First-principles data

We ran DFT-r2SCAN on La3NiZn3 [Cmcm] and found that its volumetric mass density is 6.77 g/cm3, its decomposition energy (negative if stable) is 33 meV/atom, its cohesive energy E<sub>c</sub> is 3.29 eV/atom and its DOS at E<sub>F</sub> is 0.75 per eV per atom. When BaLa<sub>4</sub>Ti<sub>4</sub>O<sub>15</sub> [#158] is calculated with DFT-r2SCAN, the energy of the self-trapped electron level below the conduction band edge is 1.22 eV and the electron self-trapping energy is 0.48 eV.